{"compound": "intermetallic ScMgRuPd", "space_group": "P4mm", "system": "Mössbauer hyperfine parameters of 99Ru", "method": "r²SCAN", "isomer shift against Ru metal (Ru) [mm/s]": -0.30, "quadrupole coupling (Ru) [mm/s]": 0.37, "field gradient Vzz (Ru) [×10²¹ V/m²]": 4.75, "field gradient's asymmetry (Ru)": 0.00}
{"compound": "barium ruthenium iridium oxide (Ba₄RuIr₂O₁₀)", "space_group": "Cmc2₁", "system": "Mössbauer hyperfine parameters of 99Ru", "method": "r²SCAN", "isomer shift against Ru metal (Ru) [mm/s]": -0.16, "quadrupole coupling (Ru) [mm/s]": -0.14, "field gradient Vzz (Ru) [×10²¹ V/m²]": -1.75, "field gradient's asymmetry (Ru)": 0.22}
{"compound": "intermetallic TiRuPtZn", "space_group": "F4̄3m", "system": "Mössbauer hyperfine parameters of 99Ru", "method": "r²SCAN", "isomer shift against Ru metal (Ru) [mm/s]": -0.44, "quadrupole coupling (Ru) [mm/s]": 0.00}
{"compound": "intermetallic Hf₂Co₃Ru", "space_group": "R3̄m", "system": "Mössbauer hyperfine parameters of 99Ru", "method": "r²SCAN", "isomer shift against Ru metal (Ru) [mm/s]": 0.19, "quadrupole coupling (Ru) [mm/s]": -0.60, "field gradient Vzz (Ru) [×10²¹ V/m²]": -7.74, "field gradient's asymmetry (Ru)": 0.00}
{"compound": "B1 Ge2 Ru2 Y1", "space_group": "P4/mmm", "system": "Mössbauer hyperfine parameters of 99Ru", "method": "r²SCAN", "isomer shift against Ru metal (Ru) [mm/s]": -0.44, "quadrupole coupling (Ru) [mm/s]": 0.31, "field gradient Vzz (Ru) [×10²¹ V/m²]": 4.03, "field gradient's asymmetry (Ru)": 0.70}
{"compound": "Ba3LaRu2O9", "space_group": "P63/mmc", "system": "99Ru Mössbauer spectrum", "method": "r²SCAN", "isomer shift against Ru metal (Ru) [mm/s]": -0.06, "quadrupole coupling (Ru) [mm/s]": -0.78, "field gradient Vzz (Ru) [×10²¹ V/m²]": -10.1, "field gradient's asymmetry (Ru)": 0.07}
{"compound": "ordered Rb₀.₅Na₀.₅RuO₄", "space_group": "P2/c", "system": "Mössbauer hyperfine parameters of 99Ru", "method": "r²SCAN", "isomer shift against Ru metal (Ru) [mm/s]": 0.77, "quadrupole coupling (Ru) [mm/s]": -0.85, "field gradient Vzz (Ru) [×10²¹ V/m²]": -10.9, "field gradient's asymmetry (Ru)": 0.42}
{"compound": "lanthanum ruthenium indium carbide (La₂RuInC)", "space_group": "P4/mmm", "system": "Mössbauer hyperfine parameters of 99Ru", "method": "r²SCAN", "isomer shift against Ru metal (Ru) [mm/s]": -0.11, "quadrupole coupling (Ru) [mm/s]": -1.96, "field gradient Vzz (Ru) [×10²¹ V/m²]": -25.3, "field gradient's asymmetry (Ru)": 0.00}
{"compound": "intermetallic Hf₂V₃Ru", "space_group": "P6₃/mmc", "system": "Mössbauer hyperfine parameters of 99Ru", "method": "r²SCAN", "isomer shift against Ru metal (Ru) [mm/s]": 0.33, "quadrupole coupling (Ru) [mm/s]": 0.90, "field gradient Vzz (Ru) [×10²¹ V/m²]": 11.6, "field gradient's asymmetry (Ru)": 0.00}
{"compound": "calcium rhodium ruthenium oxide (CaRh₂RuO₆)", "space_group": "R3", "system": "Mössbauer hyperfine parameters of 99Ru", "method": "r²SCAN", "isomer shift against Ru metal (Ru) [mm/s]": -0.30, "quadrupole coupling (Ru) [mm/s]": 1.33, "field gradient Vzz (Ru) [×10²¹ V/m²]": 17.2}
{"compound": "intermetallic V₆RuIr", "space_group": "Amm2", "system": "Mössbauer hyperfine parameters of 99Ru", "method": "r²SCAN", "isomer shift against Ru metal (Ru) [mm/s]": 0.20, "quadrupole coupling (Ru) [mm/s]": -0.33, "field gradient Vzz (Ru) [×10²¹ V/m²]": -4.26, "field gradient's asymmetry (Ru)": 0.12}
{"compound": "Tl₂Ru₂O₇ pyrochlore", "system": "Mössbauer hyperfine parameters of 99Ru", "method": "r²SCAN", "isomer shift against Ru metal (Ru) [mm/s]": -0.15, "quadrupole coupling (Ru) [mm/s]": -0.98, "field gradient Vzz (Ru) [×10²¹ V/m²]": -12.6, "field gradient's asymmetry (Ru)": 0.19}
{"compound": "intermetallic La₄RuCd", "space_group": "F4̄3m", "system": "Mössbauer hyperfine parameters of 99Ru", "method": "r²SCAN", "isomer shift against Ru metal (Ru) [mm/s]": 0.18, "quadrupole coupling (Ru) [mm/s]": 0.50, "field gradient Vzz (Ru) [×10²¹ V/m²]": 6.48, "field gradient's asymmetry (Ru)": 0.00}
{"compound": "francium ruthenium oxide (Fr₄RuO₄)", "space_group": "I4/m", "system": "Mössbauer hyperfine parameters of 99Ru", "method": "r2SCAN+rVV10", "isomer shift against Ru metal (Ru) [mm/s]": 0.30, "quadrupole coupling (Ru) [mm/s]": 0.04, "field gradient Vzz (Ru) [×10²¹ V/m²]": 0.52, "field gradient's asymmetry (Ru)": 0.00}
{"compound": "TaRu2Au", "space_group": "P4/mmm", "system": "99Ru Mössbauer spectrum", "method": "r²SCAN", "isomer shift against Ru metal (Ru) [mm/s]": -0.22, "quadrupole coupling (Ru) [mm/s]": 0.29, "field gradient Vzz (Ru) [×10²¹ V/m²]": 3.76, "field gradient's asymmetry (Ru)": 0.16}
{"compound": "intermetallic SmRu₄Sn₆", "space_group": "I4̄2m", "system": "Mössbauer hyperfine parameters of 99Ru", "method": "r²SCAN", "isomer shift against Ru metal (Ru) [mm/s]": -0.50, "quadrupole coupling (Ru) [mm/s]": 0.41, "field gradient Vzz (Ru) [×10²¹ V/m²]": 5.27, "field gradient's asymmetry (Ru)": 0.12}
{"compound": "intermetallic Zr₆RuAl₂", "space_group": "P6̄2m", "system": "Mössbauer hyperfine parameters of 99Ru", "method": "r²SCAN", "isomer shift against Ru metal (Ru) [mm/s]": 0.20, "quadrupole coupling (Ru) [mm/s]": 1.12, "field gradient Vzz (Ru) [×10²¹ V/m²]": 14.4, "field gradient's asymmetry (Ru)": 0.00}
{"compound": "intermetallic Sc₂RuSn", "space_group": "P4/mmm", "system": "Mössbauer hyperfine parameters of 99Ru", "method": "r²SCAN", "isomer shift against Ru metal (Ru) [mm/s]": 0.01, "quadrupole coupling (Ru) [mm/s]": 0.87, "field gradient Vzz (Ru) [×10²¹ V/m²]": 11.3, "field gradient's asymmetry (Ru)": 0.00}
{"compound": "Mg2Ru2Si", "space_group": "P4/mbm", "system": "99Ru Mössbauer spectrum", "method": "r²SCAN", "isomer shift against Ru metal (Ru) [mm/s]": -0.25, "quadrupole coupling (Ru) [mm/s]": -0.39, "field gradient Vzz (Ru) [×10²¹ V/m²]": -5.03, "field gradient's asymmetry (Ru)": 0.55}
{"compound": "NiRu2Al3", "space_group": "P4/mmm", "system": "99Ru Mössbauer spectrum", "method": "r²SCAN", "isomer shift against Ru metal (Ru) [mm/s]": -0.39, "quadrupole coupling (Ru) [mm/s]": 0.08, "field gradient Vzz (Ru) [×10²¹ V/m²]": 1.01, "field gradient's asymmetry (Ru)": 0.00}
{"compound": "NiRhRuO6", "space_group": "P-31c", "system": "99Ru Mössbauer spectrum", "method": "r²SCAN", "isomer shift against Ru metal (Ru) [mm/s]": 0.00, "quadrupole coupling (Ru) [mm/s]": 0.14, "field gradient Vzz (Ru) [×10²¹ V/m²]": 1.83, "field gradient's asymmetry (Ru)": 0.00}
{"compound": "BaRu4Sn6", "space_group": "I-42m", "system": "99Ru Mössbauer spectrum", "method": "r²SCAN", "isomer shift against Ru metal (Ru) [mm/s]": -0.52, "quadrupole coupling (Ru) [mm/s]": 0.36, "field gradient Vzz (Ru) [×10²¹ V/m²]": 4.69, "field gradient's asymmetry (Ru)": 0.58}
{"compound": "vanadium ruthenium arsenide (VRuAs)", "space_group": "F4̄3m", "system": "Mössbauer hyperfine parameters of 99Ru", "method": "r²SCAN", "isomer shift against Ru metal (Ru) [mm/s]": -0.15, "quadrupole coupling (Ru) [mm/s]": 0.00}
{"compound": "lithium ruthenium hydride (Li₆RuH₈)", "space_group": "Fm3̄m", "system": "Mössbauer hyperfine parameters of 99Ru", "method": "r²SCAN", "isomer shift against Ru metal (Ru) [mm/s]": -0.30, "quadrupole coupling (Ru) [mm/s]": 0.00}